Computed values

Within PBE, a nanosheet of ordered Zr0.5Ti0.5SSe (uniaxial Δa/a0 = +1%, with a the shortest lattice vector) is found to have an electron affinity χ of 5.44 eV.
Within PET-OMat-S+D3(BJ) (machine-learned potential), Sc3Al2N5 [R-3m] is found to have an atomic volume of 10.0 Å^3/atom.